Computed values

At the LAK on r2SCAN geometries level, a Ga atom (bonded to 4 O; 3.91 Å from the defect) (the higher in coupling of 2 such) at an O vacancy (charge 0; the missing O was bonded to 2 Ga and 1 Zn; nearest metals Ga at 1.6 Å, Ga at 1.6 Å, Zn at 2.0 Å, Zn at 3.8 Å and In at 3.8 Å) in InGaZnO$_4$ in the amorphous state (remark: such values missed their lab check; a learned potential made the glass) shows a C_Q(⁷¹Ga) of 11.5 MHz.